{"formula": "hexagonal zirconium rhodium silicide (ZrRhSi)", "sg": "No. 189", "xc": "GGA-PBEsol", "density [g/cm³]": 7.86, "energy above competing phases [meV/atom]": 39, "states at Fermi level [per eV per atom]": 0.75}